At the r2SCAN level, Cl substituting for Cu at the (211) twin boundary in θ-CuAl2 (1.36 solute atoms per nm²) (remark: not checked against measurements; may include another fault beside the boundary) shows a most-stable-site segregation energy, bulk CuAl2 same-site reference, negative when bound of -0.63 eV.